First-principles data

crystal  case  theory  remark  minimum bond distance r_min(O–Hf) [Å]  longest O-Hf bond distance [Å]  length of the O-Al bond to the adsorbed species [Å]
bare m-HfO₂(001) surface  surface O atom (bonded to 2 Hf, and to Al of the adsorbate; 0.1 Å above the adsorbate-free surface's top heavy atom; one of 2 alike) beside reacted AlMe2(OiPr) (split into C4H10AlO (on Hf and O) and CH3 (on Hf)), adsorbate coverage of 0.95 per nm²  r²SCAN+rVV10  the surface is metastable, as it has a lower form; other products may be lower  2.11  2.19  1.81